Calculated properties

1. monoclinic CsTiI3 (C2/c): r2SCAN+U+rVV10 electron effective mass me* along the b direction 3.6 m₀, electron m* at 11° relative to the a axis 5.1 m₀, electron mass 11° off the ab-plane normal 19 m₀
2. triclinic C6H6CdN4 (P-1): r2SCAN+rVV10 effective mass of electrons at an angle of 12° to [011] 5.9 m₀, effective mass of electrons at an angle of 24° to [01−1] 8.8 m₀, me* at 18° from the (100) plane normal 15 m₀
3. K3Ac2PuS6 (C2/m): r2SCAN+rVV10 me* at 16° from the (100) plane normal 15 m₀
4. tetragonal TeO2F2 (P4/mmm): r2SCAN+rVV10 effective mass of electrons in the (001) plane 0.42 m₀, electron effective mass me* along the c direction 0.94 m₀